{"formula": "K₂Pd₃Se₄", "sg": "#69", "xc": "rMS-RPBEl", "enthalpy of formation [eV atom⁻¹]": -0.71}
{"formula": "Sc₄GaB₃O₁₂", "sg": "#2", "xc": "MACE-MPA-0 (machine-learned potential)", "enthalpy of formation [eV atom⁻¹]": -2.77}